Calculated properties

1. zirconium diboride in P6/mmm, #191, Ti diffusing interstitially: PBEsol on r²SCAN geometries (remark: not checked against measurements; a lower path may be missing) E$_m$ in the (001) plane 0.70 eV, migration energy for three-dimensional diffusion 0.79 eV
2. niobium(IV) carbide in Fm-3m, #225, Pd diffusing interstitially: r²SCAN (remark: not checked against measurements) migration energy for three-dimensional diffusion 2.48 eV, transition-state solution energy of Pd, highest saddle, vs. elemental bulk Pd 9.55 eV, energy cost of the true interstitial over the most stable form, where it replaces a host atom on its site 0.53 eV, interstitial migration energy E$_m$ along a path that never takes a substitutional site 1.95 eV
3. CaF2 in Fm-3m, Ge migration by the interstitial mechanism, path: the lowest for long-range travel, charge 0: GGA-PBEsol (remark: not checked against measurements) migration barrier E$_m$ 0.97 eV, volume of migration, defined as +∂E$_m$/∂p -1.5 Å³, lowest slope of migration energy vs. tensile biaxial strain in the (001) plane among hop orientations -56 meV/%, maximum ∂E$_m$/∂ε$_{biax}$ over orientations, (001) plane, tensile strain positive 64 meV/%, (∂E$_m$/∂ε)_min over orientations, uniaxial stress along [110], tension positive -96 meV/%, maximum strain derivative of the migration barrier over orientations, uniaxial stress along [110] (tensile strain positive) 68 meV/%
4. diffusion of the interstitial O in bulk NiAl: RPBE+D4 (remark: the same calculation in r2SCAN missed its lab check) migration activation energy 0.07 eV
5. diffusion of the pair of substitutional Mo and a vacancy on Al sites in bulk CsCl-type IrAl: GGA-PBEsol (remark: not checked against measurements; not relaxed in its magnetic state) migration activation energy 3.75 eV
6. diffusion of the pair of substitutional Ag and a vacancy on Ru sites along the Σ5 (310)[001] symmetric tilt grain boundary in CsCl-type RuAl: GGA-PBEsol (remark: not checked against measurements) migration barrier along [001] 2.95 eV
7. ZrN in Fm-3m, Bi migration by the vacancy mechanism, on N's site, paired with a vacancy of N: RPBE on r²SCAN geometries (remark: not checked against measurements; activation energies built on it missed their lab check) migration energy for three-dimensional diffusion 2.72 eV, highest transition-state energy among the impurity hops, referenced to the ground-state impurity–vacancy complex 2.38 eV
8. TiB2 in P6/mmm, Au migration by the vacancy mechanism, on Ti's site, paired with a vacancy of Ti: r²SCAN (remark: not checked against measurements; an upper bound; activation energies built on it missed their lab check) E$_m$ in the (001) plane 5.22 eV, upper bound on the migration barrier for three-dimensional diffusion 8.75 eV, highest transition-state energy among the impurity hops, referenced to the ground-state impurity–vacancy complex 0.65 eV
9. rhombohedral perovskite lanthanum aluminum oxide, Ag diffusing interstitially, path: the lowest for long-range travel, charge +2: r²SCAN (remark: not checked against measurements) migration barrier E$_m$ 1.95 eV
10. tantalum mononitride in P-62m, #189, Rh diffusing interstitially: optB86b-vdW on r²SCAN geometries (remark: not checked against measurements) migration energy along [001] 2.52 eV, upper bound on the migration barrier for three-dimensional diffusion 3.24 eV, energy cost of the true interstitial over the most stable form, where it replaces a host atom on its site 0.84 eV, interstitial migration energy E$_m$ along a path that never takes a substitutional site 1.67 eV
11. diffusion of the interstitial H along the coincidence interface of Pnma NiSi(010) with two sheets of graphene, matched at 4:21 surface cells, rotated by 12.6°, graphene strained by 2.4% and 1%: rev-vdW-DF2 (remark: the same calculation in r2SCAN missed its lab check; an idealized interface) migration barrier along [100] 0.74 eV, migration barrier along [00-1] 0.74 eV, lowest-direction migration energy relative to bulk 0.49 eV, migration barrier in the easiest direction minus the bulk's, plus the segregation energy -0.98 eV
12. diffusion of the pair of substitutional S and a vacancy on Al sites in bulk Al3Sc: RPBE (remark: the same calculation in r2SCAN missed its lab check) migration activation energy 1.23 eV